Within LDA on r²SCAN+rVV10 geometries, a slab model of the tetragonal HfO2 (112) surface (P42/nmc, free-standing, 8 cation layers) ((a, b, c) = (3.6, 3.6, 5.2) Å for indexing, 2:1 Cl-for-O exchange on both faces, 1 O replaced per face per 36 Å² cell) (remark: not checked against measurements; the bare film is only metastable; it may have no barrier to the lower form; only metastable) is found to have a total-energy change per oxygen atom of the bare film replaced by 2 Cl, with uptake of HCl and release of H2O (exothermic if negative) of -2.751 eV.
Within one-shot HSE06 on r²SCAN+rVV10 orbitals and geometries, an unsupported 8-cation-layer (101) slab cleaved from ferroelectric o-ZrO2 (Pca21) (polar axis [001], NH occupying surface O sites at a coverage of 3 per 37 Å² on each face) (remark: not checked against measurements; includes the effect of the field from its faces' net charge; the bare film is only metastable; it may have no barrier to the lower form; only metastable) is found to have an energy of reaction of the bare film with NH3 to release H2O, per O replaced by NH (exothermic if negative) of 0.873 eV.
Within PBEsol on r²SCAN+rVV10 geometries, an unsupported 8-cation-layer (101) slab cleaved from ferroelectric o-Hf0.5Zr0.5O2 (Pca21) (P ∥ c, alternating Hf/Zr planes, 1 NH3(ads)/37 Å² on each face) (remark: not checked against measurements; includes the effect of the field from its faces' net charge; the bare film is only metastable; it may have no barrier to the lower form; only metastable) is found to have a reaction energy per NH3 taken up by the bare film (negative if exothermic) of -1.541 eV.
a free-standing (100) film of 8 cation layers cut from anatase (I41/amd) TiO2 (2×1 cell, with 4 NH3 taken up on each face per 72 Å² cell) was studied in r²SCAN+rVV10, where its reaction energy per NH3 taken up by the bare film (negative if exothermic) equals -0.882 eV.
Within HSE06 on r²SCAN+rVV10 geometries, a (0001) slab in vacuum with 2 cation layers cleaved from bulk wurtzite AlN (space group P6_3mc) (2×2 surface unit cell (33 Å²) with 3 each of OH⁻ and H⁺ adsorbed on the positive and negative sides, respectively) (remark: not checked against measurements; it may have no barrier to the lower form; rough, as the bare film leaves this phase; only metastable) is found to have an energy of reaction of the pristine film with H2O, per charge pair formed on its faces (negative if exothermic) of -1.701 eV.
a free-standing (0001) film of 6 cation layers cut from wurtzite (P63mc) ZnO (2×2 cell, with 3 × (NH2⁻ added on the positive face and H⁺ added on the negative face) per 36 Å² cell) was studied in PBEsol on r²SCAN+rVV10 geometries (remark: not checked against measurements; the relaxation didn't fully converge; unsure, as the film's gap is nearly or fully closed in r2SCAN+rVV10; includes the effect of the field from its faces' net charge; the bare film is only metastable), where its energy of reaction of the pristine film with NH3, per charge pair formed on its faces (negative if exothermic) equals -1.102 eV.